Simulation summary

We ran HSE06 hybrid DFT on a N dopant on a Te site in SnGe7Te8 (space group R3m) (Wyckoff position 9b at (0.16, 0.84, 0.59)) and found that its transition level above valence band (0/-1) is 0.00 eV and its transition level below conduction band (0/-1) is 0.56 eV.
When O vacancy in K2AgSb3O9 (space group Pn-3) (site 12f at 0.61 0.25 0.25) is calculated with DD-RSH-CAM (remark: further charges may be stable), the transition level above valence band (+2/+1) is 3.18 eV, the transition level below conduction band (+2/+1) is 1.72 eV, the transition level above valence band (+1/0) is 3.37 eV and the transition level below conduction band (+1/0) is 1.53 eV.
We ran HSE06 hybrid DFT on an As vacancy defect in Sr2Zn2As3 (space group C2/m) (4i position, fractional coordinates 0.43, 0, 0.38) and found that its transition level above valence band (+1/0) is 0.55 eV, its transition level below conduction band (+1/0) is 0.10 eV, its transition level above valence band (0/-1) is 0.59 eV and its transition level below conduction band (0/-1) is 0.07 eV.
When an O dopant on an As site in AgIn2AsS2 (space group I-4m2) is calculated with HSE06 hybrid DFT, the transition level above valence band (+1/0) is 0.80 eV and the transition level below conduction band (+1/0) is 0.00 eV.
We ran HSE06 hybrid DFT on S vacancy in Hg4SeS3 (space group Pmn21) (site 4b at 0.25 0.33 0.11) (remark: further charges may be stable) and found that its transition level above valence band (+2/+1) is 0.31 eV, its transition level below conduction band (+2/+1) is 0.00 eV, its transition level above valence band (+1/0) is 0.31 eV and its transition level below conduction band (+1/0) is 0.00 eV.
We ran r2SCAN+rVV10 with HSE06 band edges on a Fe dopant on a Ga site in GaAl3Sb4 (space group P-43m) and found that its transition level above valence band (0/-1) is 0.52 eV and its transition level below conduction band (0/-1) is 0.60 eV.
We ran HSE06 hybrid DFT on N on S's site in Cd4OS3 (space group Pmn21) (site 4b at 0.25 0.33 0.11) and found that its transition level above valence band (0/-1) is 0.90 eV and its transition level below conduction band (0/-1) is 0.87 eV.
When S on N's site in β-SrCN2 (space group R-3m) is calculated with r2SCAN with HSE06 band edges, the transition level above valence band (+1/-1) is 2.57 eV and the transition level below conduction band (+1/-1) is 1.81 eV.